DFT results

PbAs$_2$Te$_4$ in R$\bar{3}$m
functional: optB88-vdW
theoretical VBM–CBM gap: 0.26 eV

spinel CdAl$_2$O$_4$ in Fd$\bar{3}$m, +3% shear strain between [110] and [001]
functional: DD-PBE0
theoretical E$_g$ (direct): 5.482 eV